r2SCAN predicts that Mo3CH2 (Immm) has a shear modulus of 172 GPa and a Young's modulus of 429 GPa.

LDA against the same mixture relaxed again predicts that C14H3F4 (P-6) (compare: mixture) has an energy in LDA above the mixture of its competing phases of 63 meV per atom.

r2SCAN predicts that AlCo3O6 (R3) has a magnetic moment of 0.4 μB per atom.

r2SCAN+U gives VB2O4 (Cc) a density of 3.42 g/cm³ and an energy above competing phases of 87 meV/atom.

r2SCAN with independent particles and HSE06's gap predicts that UAgS3 (C2/m) has a spread of the onset of absorption between polarisations of 0.18 eV, an electronic permittivity by independent particles of 8.48, a limiting solar efficiency of a film 30 nm thick of 17.8 % and an absorption coefficient at 589 nm of 25.54 per μm.

r2SCANh gives DyLuS3 (Pnma) (no spin) a volume of 23 Å³ per atom.

r2SCAN+rVV10 predicts that a VS3(10-2) slab (P21/m) (remark: may be polar) has a surface energy of 0.4 J/m².

r2SCAN predicts that a NiFe3(203) slab (P4/mmm) has a surface energy of 2.5 J/m².

HSE06 gives Sn3TiHf4O16 (P1) a calculated least direct gap of 4.83 eV.

HSE06 gives SnHgSr2 (Fm-3m) a calculated band gap of 0.5 eV.

In the lab, TiGe2 (Fddd) shows a band gap of 0 eV (metallic, no gap). r2SCAN gives ZrSi2-type titanium digermanide a calculated band gap of 0.0 eV.

r2SCAN+rVV10, from the Fermi surface gives Sn2TlKO6 (Fm-3m) a mean plasma frequency of 2.87 eV.